formula, symmetry, system, experiment, functional, remark, result
TaC, "F-43m, cubic", "(110) surface plane, 6.8 Å thick layer", -, DFT (r2SCAN), -, valence band maximum below the vacuum level 4.33 eV
Ga3As2Sb, P3m1, "S substituting for Sb (site 2 of 2), 1 in 6", -, DFT (PBE), -, substitution energy -0.57 eV
Co2HfSi2, "I4/mmm, tetragonal", "-1.5% biaxial strain in the (001) plane, indexed on the ordered cell", -, DFT (PBEsol), -, density of electronic states g(E) within roughly 0.4 eV on either side of the Fermi level 0.525 states/eV per atom
SnGeO4, "P2_1/c, monoclinic", "(010) surface plane, 4.9 Å thick layer", -, DFT (PBEsol), -, mean nearest-neighbour distance 1.857 Å; film thickness t from the outermost nuclear positions 4.293 Å; minimum distance between any two atoms 1.792 Å
NiAl2O4, "Fddd, orthorhombic", -, -, DFT (PBE), -, largest local magnetic moment (spin contribution) 1.596 μB
Mo4Se3Te5, "Cm, monoclinic", "neutral tellurium monovacancy (V_Te) (site 3 of 5), pure-element reservoirs, 24-atom supercell", -, PET-OMAD-S (machine-learned potential), doubtful: it includes the strain energy of another functional's geometry, ΔEf 2.97 eV
GeC3, P-4m2, -, -, MACE-MPA-0 (machine-learned potential), -, cell volume per atom 8.7 Å3/atom
Ge3Si, "R3m, rhombohedral", "neutral silicon on the germanium site (Si_Ge) (next to 3 Ge and 1 Si), cell size N_atoms = 28", -, DFT (PBEsol), -, computed maximum bandgap in the neighbourhood of the Fermi energy 0.301 eV; computed HOMO-LUMO energy gap ΔEHL 0.301 eV
fluorite-type NiSi2, -, -, "a = 5.395 Å (fluorite), density 4.803 g/cm³ (cubic)", DFT-LDA, -, lattice parameter a 5.362 Å; mass density 4.948 g/cm³; mean nearest-neighbour distance 2.322 Å; minimum distance between any two atoms 2.322 Å
Zr8CN7, P-1, "O substituting for N (site 2 of 4), 1 in 14", -, DFT (PBEsol), -, density of electronic states g(E) within roughly 0.4 eV on either side of the Fermi level 0.304 states/eV per atom
Na3Cl2Br, "I4/mmm, tetragonal", -, -, PET-OMat-S (machine-learned potential), -, cell volume per atom 24.7 Å3/atom
ScTaC2, "R-3m, rhombohedral", "lead at the tantalum position (Pb_Ta), sublattice concentration 1/7", -, DFT (PBEsol), -, substitution energy 8.09 eV
FeCo3, "P4/mmm, tetragonal", -, -, CHGNet 0.3.0 (machine-learned potential), -, cell volume per atom 10.9 Å3/atom
InAl2Sb3, P1, "neutral In vacancy (site 1 of 2), 24-atom cell, from the pure elements", -, DFT-LDA, doubtful: it includes the strain energy of another functional's geometry, ΔEf 2.64 eV
rutile TiO2, P42/mnm, "(001) surface, 7.4 Å film", "TiO2 (rutile, P42/mnm): mean surface energy 2.2 J/m² (calorimetry)", TPSS, doubtful: it includes the strain energy of another functional's geometry, γ_surf 1.72 J m-2
HfNb2VO8, "Pmmm, orthorhombic", -, -, PET-OMat-S (machine-learned potential), -, cell volume per atom 12.1 Å3/atom
YOI, "P4/nmm, tetragonal", -, -, r2SCAN+rVV10, -, cell volume per atom 23.6 Å3/atom
ZnTa3Ga, "Cmmm, orthorhombic", -, -, DFT (PBEsol), -, density of electronic states g(E) within roughly 0.4 eV on either side of the Fermi level 0.522 states/eV per atom
Pt2GeSi, "Pmn2_1, orthorhombic", -, -, DFT (PBE), -, density of electronic states g(E) within roughly 0.2 eV on either side of the Fermi level 0.225 states/eV per atom
Co, "Fm-3m, cubic", "(110) surface plane, 12.2 Å thick layer", Co (Fm-3m): mean surface energy 1.95 J/m² (solid at melting point), SevenNet-0 (machine-learned potential), -, γ_surf 2.27 J m-2
PtS2, "P-3m1, trigonal", "two-dimensional crystal, layer number N = 1", -, DFT-LDA, -, E_vac − E_CBM 4.82 eV
B6N3As2P, "P31m, trigonal", -, -, hybrid DFT (HSE06), -, computed energy gap 0.90 eV
SrCaO2, "R-3m, rhombohedral", "arsenic at the oxygen position (As_O), sublattice concentration 1/14", -, DFT (r2SCAN), -, "lattice parameter a 3.613 Å; unit-cell edge length c 17.52 Å; doped-site bond distance d_avg, averaged over the 6 nearest neighbours 2.800 Å; lattice volume change on a per-atom basis 6.218 %"
ZnAg3, P63/mmc, "(0001) surface, 6.9 Å film", -, MACE-MPA-0 (machine-learned potential), -, γ_surf 0.71 J m-2